Simulation summary

monoclinic Sr3Pm2PuN6 in C2/m by r2SCAN meta-GGA -> effective mass of electrons 6.60 m_0